Calculated properties

We ran DFT (r2SCAN) on monoclinic Sc$_{2}$Mn$_{2}$Ge$_{2}$C (space group C2/m) and found that its mean atoms-in-molecules (AIM) basin volume for Sc is 11.0 Å3, its mean atoms-in-molecules (AIM) basin volume for Mn is 12.5 Å3, its mean atoms-in-molecules (AIM) basin volume for Ge is 22.6 Å3 and its mean atoms-in-molecules (AIM) basin volume for C is 14.5 Å3.
We ran DFT (r2SCAN) on tetragonal Au$_{5}$ZnSb (space group P4/mmm) and found that its mean atoms-in-molecules (AIM) basin volume for Au is 20.1 Å3, its mean atoms-in-molecules (AIM) basin volume for Zn is 11.5 Å3 and its mean atoms-in-molecules (AIM) basin volume for Sb is 23.0 Å3.